crystal, space group, case, method, remark, CBM effective mass [m0]
In3AlO6, R3, "+1.5% biaxial strain in the (11-20) plane, other dimensions held", r²SCAN, -, 0.23
hexagonal C2 Hf1 Si1, P63mc, -, PBEsol, -, 0.31
trigonal Ba2 O9 Pb1 Ti3, P-3m1, -, r²SCAN, -, 0.66
rhombohedral La1 O12 Sb5, R-3m, -, PBEsol, -, 1.29
CdMgSe2, P3m1, -, PBEsol, -, 0.12
Sr4ZrTi3O12, Pmmm, -0.5% biaxial strain in the (010) plane, r²SCAN, -, 0.68
cubic ordered CuBr0.75Cl0.25, Pm-3m, -, PBE, -, 0.31
orthorhombic ZrGeO4 (zirconium orthogermanate), Cmmm, -, WC, -, 0.34
tetragonal potassium niobium oxide, -, "uniaxially strained by -2.25% along [110], zero transverse strain", r2SCAN+D3(BJ)-ATM, doubtful, 0.43
orthorhombic Li1 O6 Ti2 Y1, Pmn21, -, PW91, doubtful, 2.10
GeSi2O6, C2, -4.5% biaxial strain in the (001) plane, PBEsol, -, 0.51
cubic Ba1 Bi1 Na1 O6 Ti1, F-43m, -, PBE+U, -, 0.35